Task: estimate the hybrid DFT (HSE06) result for Hg1 Mg2 S1 Se3 Zn1 in Pm (at 4 GPa).
Answer: calculated band gap 2.04 eV

Task: estimate the r2SCAN+rVV10 result for C₂₀H₈S₂ in P2₁/c.
Answer: calculated band gap 2.20 eV

Q: What does rVV10 give for CH7N7O4 in Pc (+1.2% biaxial strain in the (001) plane)?
A: The calculated band gap is 2.15 eV.

Task: estimate the LC-ωPBE result for Bi2 K1 Nb1 O6 in C2/m.
Answer: calculated band gap 9.02 eV

Q: What does revTPSS give for rock-salt YN (-1% biaxial strain in the (111) plane) (remark: doubtful: the gap is so narrow that the bands may be crossed or inverted)?
A: The calculated band gap is 0.09 eV.
Measurements on unstrained YN (Fm-3m) find a band gap of 1.5 eV.

Task: estimate the evGW0@r2SCAN result for ZrAs2O6F2 in P-3m1.
Answer: calculated band gap 7.32 eV

Q: What does DFT (PBEsol) give for F5 Fe1 Tl2 in P4/mmm?
A: The calculated band gap is 1.21 eV.

Q: What does OFR2 give for Co5 Ir1 in P4/mmm (-1.5% biaxial strain in the (001) plane)?
A: The calculated band gap is 0.00 eV.

Task: estimate the hybrid DFT (HSE06) result for tetragonal BaWO₄ (-3.6% uniaxial strain along [001]).
Answer: calculated band gap 6.31 eV

Q: What does hybrid DFT (HSE06) give for Al2 As1 Ga1 Sb2 in I4mm?
A: The calculated band gap is 0.00 eV.

Task: estimate the vdW-DF2 result for Mo1 O6 V2 in P3̄1m.
Answer: calculated band gap 0.00 eV

Q: What does WC give for Y4SnAsS2 in P2/m (on the lattice of Y4SnSbS2)?
A: The calculated band gap is 0.00 eV.